Simulation summary

1. tetragonal PZT 50/50 [P4mm, tetragonal]: DFT-r2SCAN compliances at 0 K (S11 + S12) 5.20 1/TPa, compliances at 0 K (S13) -4.23 1/TPa, compliances at 0 K (S33) 17.0 1/TPa